Simulation summary

r²SCAN + harmonic transition-state theory gives an interfacial Ge dangling bond (Si₂Ge back-bonds) at SiO2 on unstrained Si0.5Ge0.5(001) (0.9 Å into the Si0.5Ge0.5 from interface 1, total charge 0, reaction: Ge-H + H2O → Ge-OH + H2) (remark: one path at one site in one model; only H's modes are counted; no tunnelling; not checked against measurements) a deuterium kinetic isotope effect (kH/kD) on the forward rate constant at 125 °C of 5.5, a deuterium kinetic isotope effect (kH/kD) on the forward rate constant at 400 °C of 2.9, a factor by which the reverse reaction is faster with hydrogen than with deuterium at 125 °C of 3.2 and a factor by which the reverse reaction is faster with hydrogen than with deuterium at 400 °C of 2.4.
r²SCAN + harmonic transition-state theory predicts that an unsaturated bond on a Si atom bonded to three O atoms, close to the interface of SiO2 on Si(001) (3.1 Å into the amorphous SiO2 from interface 1, total charge 0, reaction: Si-F + H2O → Si-OH + HF) (remark: one path at one site in one model; only H's modes are counted; no tunnelling; not checked against measurements) has a deuterium kinetic isotope effect (kH/kD) on the forward rate constant at 125 °C of 3.9, a deuterium kinetic isotope effect (kH/kD) on the forward rate constant at 400 °C of 2.4, a factor by which the reverse reaction is faster with hydrogen than with deuterium at 125 °C of 3.0 and a factor by which the reverse reaction is faster with hydrogen than with deuterium at 400 °C of 2.1.
r²SCAN + harmonic transition-state theory gives an O vacancy near the interface of amorphous SiO2 on β-Ga2O3(-201) (6.1 Å into the β-Ga2O3 from interface 1, total charge +2, reaction: H in the O vacancy + H on a nearby anion → the vacancy + H2) (remark: one path at one site in one model; only H's modes are counted; no tunnelling; not checked against measurements) a deuterium kinetic isotope effect (kH/kD) on the forward rate constant at 125 °C of 3.5, a deuterium kinetic isotope effect (kH/kD) on the forward rate constant at 400 °C of 2.3, a factor by which the reverse reaction is faster with hydrogen than with deuterium at 125 °C of 2.6 and a factor by which the reverse reaction is faster with hydrogen than with deuterium at 400 °C of 2.2.